HfScN$_2$ in P4/mmm, No. 123, bismuth substitutional on hafnium (BiHf), 1 in 8 by r2SCAN => DOS within ~0.4 eV of E$_F$ 0.207 states/eV per atom
Zn$_3$Zr$_2$Sc in P4/mmm, No. 123 by r2SCAN+D3(BJ)+SOC => DOS within ~0.2 eV of E$_F$ 0.691 states/eV per atom